DFT results

When the (001) surface of tetragonal WPt₈ (I4/mmm, #139) (t_film = 7.8 Å) is calculated with WC, the density of states within about 0.2 eV of the Fermi level is 1.164 states/eV per atom.
When the (110) surface of orthorhombic TiTaMo₃ (Fmm2, #42) (t_film = 10.4 Å) is calculated with r2SCAN (remark: doubtful: the average over energy may be far from the value at the Fermi level itself, and can even change the other way), the density of states within about 0.2 eV of the Fermi level is 0.942 states/eV per atom.
We ran PBEsol on the (110) surface of tetragonal MnPd₄ (I4/m, #87) (t_film = 12.9 Å) (remark: not the ground state) and found that its density of states within about 0.2 eV of the Fermi level is 1.208 states/eV per atom, its spin polarisation near the Fermi level is 26.49 % and its largest spin moment on one atom is 3.983 μB.
We ran r2SCAN on a (001) thin film of MgZrSn (around 8 Å in thickness, indices relative to the ordered structure's axes, outermost Sn exchanged for Pb) and found that its density of states within about 0.2 eV of the Fermi level is 0.599 states/eV per atom.
We ran r2SCAN+D3(BJ)+SOC on a sheet of Hf3SnSe6Te2 (Cm) (2 layers) and found that its density of states within about 0.2 eV of the Fermi level is 0.151 states/eV per atom.
When the (10-10) surface of trigonal YScSb₂ (P-3m1, #164) (t_film = 14.5 Å) is calculated with LDA, the density of states within about 0.2 eV of the Fermi level is 0.188 states/eV per atom.
When the (100) surface of orthorhombic Mn₃Si (Pmmn, #59) (t_film = 8.2 Å) is calculated with r2SCAN, the density of states within about 0.2 eV of the Fermi level is 0.805 states/eV per atom, the spin polarisation near the Fermi level is -15.97 % and the largest spin moment on one atom is 3.133 μB.
We ran r2SCAN on the (110) surface of orthorhombic AuGa (Pnma, #62) (t_film = 4.7 Å) and found that its density of states within about 0.2 eV of the Fermi level is 0.381 states/eV per atom.
We ran r2SCAN on the (11-20) surface of rhombohedral MoPd₂ (R-3m, #166) (t_film = 11.0 Å) and found that its density of states within about 0.2 eV of the Fermi level is 0.862 states/eV per atom.
We ran PBEsol on the (110) surface of tetragonal WRh (P4/mmm, #123) (t_film = 5.8 Å) and found that its density of states within about 0.2 eV of the Fermi level is 1.082 states/eV per atom.
We ran HSEsol on the (010) surface of orthorhombic Ni₂Si (Pmmn, #59) (t_film = 3.8 Å) and found that its density of states within about 0.2 eV of the Fermi level is 0.483 states/eV per atom.
When the (100) surface of LaCoSb2 (P4/nmm) (10.9 Å film) is calculated with HISS, the density of states within about 0.2 eV of the Fermi level is 0.236 states/eV per atom, the spin polarisation near the Fermi level is -2.65 % and the largest spin moment on one atom is 1.938 μB.
We ran rev-vdW-DF2 on PbTe3 (P4/nmm) and found that its density of states within about 0.2 eV of the Fermi level is 0.502 states/eV per atom.
When the (110) surface of orthorhombic InGa₂Sb₃ (C222₁, #20) (t_film = 12.0 Å) is calculated with PBEsol+D3(BJ), the density of states within about 0.2 eV of the Fermi level is 0.411 states/eV per atom.
When the (110) surface of tetragonal Pt₅Au (P4/mmm, #123) (t_film = 7.9 Å) is calculated with r2SCAN, the density of states within about 0.2 eV of the Fermi level is 1.364 states/eV per atom.
We ran PBEsol on the (001) surface of V3Cu2 (I4/mmm) (13.7 Å film) and found that its density of states within about 0.2 eV of the Fermi level is 0.924 states/eV per atom.
When hexagonal Sc₃Zr (P6₃/mmc, #194) is calculated with r2SCAN+D3(BJ)-ATM, the density of states within about 0.2 eV of the Fermi level is 1.741 states/eV per atom.
We ran PBEsol on a (10-11) thin film of YSi₂ (roughly 8 Å in thickness, outermost Si sites occupied by Ge) (remark: doubtful) and found that its density of states within about 0.2 eV of the Fermi level is 0.374 states/eV per atom.
We ran PBEsol on the (001) surface of Ti2WCu4Al (P21/m) (11.3 Å film) and found that its density of states within about 0.2 eV of the Fermi level is 0.819 states/eV per atom.
We ran r2SCAN+SOC on the (110) surface of tetragonal Y₄Au₃Zn (P4/mmm, #123) (t_film = 7.5 Å) (remark: doubtful) and found that its density of states within about 0.2 eV of the Fermi level is 0.791 states/eV per atom.
When a sheet of Zr2NbTe6 (C2/m) (2 layers) is calculated with r2SCAN+D3(BJ), the density of states within about 0.2 eV of the Fermi level is 0.476 states/eV per atom.
When NiTeS2 (R-3m) is calculated with LDA, the density of states within about 0.2 eV of the Fermi level is 0.716 states/eV per atom and the mean Fermi velocity is 5.141 10⁵ m/s.
When a (110) thin film of CaLaPdAu (approximately 10 Å thick) is calculated with HSE06, the density of states within about 0.2 eV of the Fermi level is 0.650 states/eV per atom.
When a two-dimensional structure of trigonal SnSiTe₃ (P-31m, #162) (1L) is calculated with LDA, the density of states within about 0.2 eV of the Fermi level is 0.444 states/eV per atom.
When Y2Pd6B (R-3m) is calculated with vdW-DF3-opt2, the density of states within about 0.2 eV of the Fermi level is 0.420 states/eV per atom.
When Y2Ni6B (Fm-3m) is calculated with WC (remark: doubtful: the average over energy may be far from the value at the Fermi level itself, and can even change the other way), the density of states within about 0.2 eV of the Fermi level is 0.691 states/eV per atom.
We ran PBEsol on the (010) surface of monoclinic Sr₃Al₂Sn₄ (C2/m, #12) (t_film = 6.8 Å) and found that its density of states within about 0.2 eV of the Fermi level is 0.443 states/eV per atom.
When the (110) surface of monoclinic AuSn₄Sb (C2/c, #15) (t_film = 11.4 Å) is calculated with WC, the density of states within about 0.2 eV of the Fermi level is 0.457 states/eV per atom.
When the (010) surface of orthorhombic ScTi₂N₂ (Immm, #71) (t_film = 8.2 Å) is calculated with LDA, the density of states within about 0.2 eV of the Fermi level is 0.732 states/eV per atom.
We ran rMS-RPBEl on rhombohedral V₃AgS₆ (R-3, #148) and found that its density of states within about 0.2 eV of the Fermi level is 0.548 states/eV per atom.
When the (010) surface of orthorhombic Nb₈Ir (Fmmm, #69) (t_film = 9.7 Å) is calculated with HSEsol, the density of states within about 0.2 eV of the Fermi level is 0.711 states/eV per atom.
We ran rMS-RPBEl on the (100) surface of PdNi4 (C2/m) (7.2 Å film) and found that its density of states within about 0.2 eV of the Fermi level is 0.904 states/eV per atom, its spin polarisation near the Fermi level is -66.61 % and its largest spin moment on one atom is 0.868 μB.